Calculated properties

r2SCAN gives hexagonal Lu2O3 a nearest neighbours (Lu–O) of 2.14 Å. r2SCAN predicts that Cs2OsO2F4 (space group I4/mmm) has an electrons per atom (filled shells, F 2p) of 5.6 and a band centre from the valence band top (filled shells, F 2p) of -4.26 eV. r2SCAN gives Mg4Pd2Cu (space group R-3m) a resistivity times mean free path along worst axis of 11.7 ×10⁻¹⁶ Ω m². r2SCAN gives Sc6Rh5Al7 (space group P6_3/mcm) a nearest neighbours (Rh–Al) of 2.54 Å and a nearest neighbours (Sc–Rh) of 2.89 Å.